Calculated properties

Q: What does PBEsol give for CdAl$_4$O$_7$ [C2/c, No. 15] (remark: doubtful)?
A: The hole mass (harmonic mean over directions) is 1.534 m_e.

Q: What does PBEsol give for AgZn$_2$GaO$_4$ [P2/m, No. 10] (under an applied pressure of 6 GPa)?
A: The hole mass (harmonic mean over directions) is 0.570 m_e.

Task: estimate the WC result for thortveitite-type Mg$_2$As$_2$O$_7$ ([100] axis strained uniaxially by -1%) (remark: doubtful).
Answer: hole mass (harmonic mean over directions) 1.402 m_e

Task: estimate the PBE result for perovskite YScO$_3$ (+4.5% (001) biaxial strain, out-of-plane dimension fixed).
Answer: hole mass (harmonic mean over directions) 1.156 m_e, energy relative to the unstrained cell 52.41 meV/atom and mean in-plane stress, positive in tension 13.80 GPa

Task: estimate the LDA result for ZnSnO$_2$ [P4mm, No. 99] (under an applied pressure of 4 GPa).
Answer: hole mass (harmonic mean over directions) 0.474 m_e

Q: What does PBEsol give for AgCd2InS4 [Pmn21]?
A: The hole mass (harmonic mean over directions) is 0.282 m_e.

Q: What does optB88-vdW give for ScGaO$_3$ [C2/m, No. 12] (remark: doubtful)?
A: The hole mass (harmonic mean over directions) is 2.048 m_e.

Q: What does PBEsol give for HfGeSi$_2$O$_8$ [C2/m, No. 12]?
A: The hole mass (harmonic mean over directions) is 1.461 m_e, the shear modulus (Hill average) is 145.3 GPa, the Young's modulus (Hill average) is 367.4 GPa, the Poisson's ratio (Hill average) is 0.264 and the longitudinal speed of sound in a polycrystal is 8.387 km/s.

Task: estimate the PBEsol result for ordered Mg$_{0.25}$Zn$_{0.75}$O [Cc, No. 9] (-3% (001) biaxial strain, out-of-plane dimension fixed).
Answer: hole mass (harmonic mean over directions) 0.691 m_e, energy relative to the unstrained cell 21.76 meV/atom and mean in-plane stress, positive in tension -10.01 GPa

Q: What does rev-vdW-DF2 give for BP [P$\bar{6}$m2, No. 187] (+2% (0001) biaxial strain) (remark: doubtful)?
A: The hole mass (harmonic mean over directions) is 0.369 m_e and the energy relative to the unstrained cell is 19.26 meV/atom.

Task: estimate the PBEsol result for PbZn4SeTe4 [R3m].
Answer: hole mass (harmonic mean over directions) 0.317 m_e

Q: What does TASK give for Ge2InSbTe5 [Cm]?
A: The hole mass (harmonic mean over directions) is 0.291 m_e.

Task: estimate the PBE result for BaPbZr$_2$O$_6$ [Amm2, No. 38].
Answer: hole mass (harmonic mean over directions) 1.661 m_e

Q: What does rVV10 give for ScSnGeSbSe5 [P3m1] (-2% biaxial strain in the (0001) plane) (remark: doubtful: the gap is so narrow that the bands may be inverted)?
A: The hole mass (harmonic mean over directions) is 0.472 m_e.

Q: What does revPBE+D3(BJ) give for ordered Ba$_{0.25}$Sr$_{0.75}$SiN$_2$ [Cm, No. 8] (+3% (001) biaxial strain, out-of-plane dimension fixed)?
A: The hole mass (harmonic mean over directions) is 0.841 m_e.

Task: estimate the r2SCAN+rVV10 result for SnSi$_2$Ge$_3$ [Cc, No. 9].
Answer: hole mass (harmonic mean over directions) 0.127 m_e

Task: estimate the rev-vdW-DF2 result for ordered Hf$_{0.5}$Zr$_{0.5}$Se$_2$ [P$\bar{3}$m1, No. 164] (remark: doubtful: the gap is so narrow that the bands may be inverted).
Answer: hole mass (harmonic mean over directions) 0.283 m_e

Q: What does PBE give for InAg$_7$O$_4$ [P2/m, No. 10]?
A: The hole mass (harmonic mean over directions) is 0.757 m_e.

Task: estimate the PBE+D3(BJ) result for CuPt-ordered In$_{0.5}$Ga$_{0.5}$P (+3% (0001) biaxial strain, out-of-plane dimension fixed).
Answer: hole mass (harmonic mean over directions) 0.188 m_e, energy relative to the unstrained cell 20.81 meV/atom and mean in-plane stress, positive in tension 4.505 GPa

Task: estimate the LDA (VWN) result for AlBNAs [P$\bar{6}$m2, No. 187] (+1% (0001) biaxial strain) (remark: doubtful).
Answer: hole mass (harmonic mean over directions) 1.002 m_e

Q: What does PBE give for cubic PbTiO$_3$ [Pm$\bar{3}$m, No. 221]?
A: The hole mass (harmonic mean over directions) is 0.449 m_e.

Task: estimate the r2SCAN result for ScCdInO4 [R3m] (at 7.5 GPa).
Answer: hole mass (harmonic mean over directions) 2.059 m_e

Q: What does PBEsol give for a sheet of WSeTe?
A: The hole mass (harmonic mean over directions) is 0.444 m_e.

Q: What does PBEsol give for MgSiO$_3$ [C2/m, No. 12]?
A: The hole mass (harmonic mean over directions) is 2.646 m_e.

Task: estimate the PBEsol result for PbCaZr$_2$O$_6$ [P4/mmm, No. 123] (remark: doubtful).
Answer: hole mass (harmonic mean over directions) 1.775 m_e

Task: estimate the PBE result for Pb4Zn2SeTe5 [Pm] (-0.5% uniaxial strain along [100]) (remark: doubtful).
Answer: hole mass (harmonic mean over directions) 0.490 m_e

Task: estimate the r2SCAN result for a sheet of Sb2Se2Te.
Answer: hole mass (harmonic mean over directions) 0.458 m_e

Task: estimate the BLYP result for Pb2YTaF12 [C222] (remark: doubtful).
Answer: hole mass (harmonic mean over directions) 1.108 m_e

Q: What does PBEsol give for ScPb2NbO6 [Pmm2] (-1% biaxial strain in the (010) plane) (remark: doubtful)?
A: The hole mass (harmonic mean over directions) is 0.502 m_e.

Task: estimate the revPBE result for MgPb2S2Se [Immm].
Answer: hole mass (harmonic mean over directions) 0.257 m_e

Task: estimate the PBEsol result for BaSrHf2O6 [P4/mmm] (-3% biaxial strain in the (110) plane).
Answer: hole mass (harmonic mean over directions) 1.176 m_e, energy relative to the unstrained cell 30.23 meV/atom and mean in-plane stress, positive in tension -11.88 GPa

Q: What does PBE+D3(BJ) give for Ga4TeSe2S [R3m] (+2.4% biaxial strain in the (0001) plane, other dimensions held)?
A: The hole mass (harmonic mean over directions) is 0.244 m_e, the energy relative to the unstrained cell is 8.841 meV/atom and the mean in-plane stress, positive in tension is 2.396 GPa.